Simulation summary

PrZn3P3 (space group P63/mmc, no. 194)
functional: HSE06
undoped electrical conductivity over relaxation time along the a axis at 300 K: 0.00046 ×10¹⁸ per Ω m s
undoped electrical conductivity over relaxation time along the a axis at 600 K: 0.11 ×10¹⁸ per Ω m s
undoped electrical conductivity over relaxation time along the a axis at 900 K: 0.90 ×10¹⁸ per Ω m s
undoped conductivity σ along lattice vector c divided by scattering time τ at 300 K: 0.00025 ×10¹⁸ per Ω m s
undoped conductivity σ along lattice vector c divided by scattering time τ at 600 K: 0.051 ×10¹⁸ per Ω m s

Ag2SiS3 (space group P21/c)
functional: r2SCAN + spin-orbit coupling
undoped electrical conductivity over relaxation time along the best-conducting direction at 900 K: 0.00011 ×10¹⁸ per Ω m s
electrical conductivity divided by relaxation time (undoped, second-best conducting axis, 900 K): 9.9e-05 ×10¹⁸ per Ω m s
undoped conductivity-to-relaxation-time ratio in the third most conductive principal direction at 900 K: 9.2e-05 ×10¹⁸ per Ω m s